{"formula": "InGaZnO4 (amorphous)", "case": "Ga atom (bonded to 4 O; 3.93 Å from the defect) at an O vacancy holding one H (charge -1; as H on metal; the missing O was bonded to 1 In and 2 Zn; nearest metals Zn at 1.9 Å, In at 2.2 Å, Zn at 2.4 Å, Ga at 3.0 Å and Zn at 3.5 Å)", "xc": "r²SCAN", "remark": "not checked against measurements; a learned potential made the glass; metals trap two of the electrons, and in HSE06 such forms are almost never as stable as charge +1; without the cell's charged background, about 0.2 eV higher per unit of positive charge; with the core hole its sign may differ", "Ga 1s binding energy shift in the initial-state approximation, relative to the Ga mean in the pristine film [eV]": 0.25, "Ga 1s binding energy shift without final-state effects, relative to the same atom in the absence of the defect [eV]": -0.14}